Calculated properties

Crystal  Symmetry  Case  Theory  Strain energy Es [meV atom⁻¹]  Direction-averaged in-plane stress σip (positive for tension) [GPa]
Na₆Cl₅Br  Cmmm, #65  (010) in-plane biaxial strain of -0.5%  SevenNet-l3i5 (machine-learned potential)  0.184  -0.251